Computed values

[ωB97M-V//r²SCAN+rVV10] otherwise clean (110)-oriented Al0.5Ga0.5As surface, reaction CH3* + H* → CH4(g) (recombinative desorption) at two bonded surface atoms (Ga-CH3 and As-H), 1.36 nm² supercell (remark: r2SCAN+rVV10 missed its lab check on barriers; a higher saddle may lie on the way; one random arrangement of the alloy): activation barrier = 1.81 eV, backward barrier from the adsorbed products = 2.12 eV
[BEEF-vdW on rev-vdW-DF2 geometries] bare monoclinic HfO2(-111), ordered monolayer of the thiol C6HF5S (R-SH → RS* + H*, R = pentafluorophenyl, H* on a surface anion), 2.29 molecules per nm², 1 per cell (remark: this kind of calculation missed its lab check; such changes were mostly too negative): change in work function after coating, taken as the vacuum-level step with band bending neglected = 0.28 eV